Q: What does r2SCAN with spin–orbit coupling give for electrons in BiAl2Se4 [P4/nnc]?
A: The (S²σ/τ)_max at T = 300 K is 6.8 ×10¹⁰ W/(m K² s), the (S²σ/τ)_max at T = 600 K is 7.2 ×10¹⁰ W/(m K² s) and the (S²σ/τ)_max at T = 900 K is 6.0 ×10¹⁰ W/(m K² s).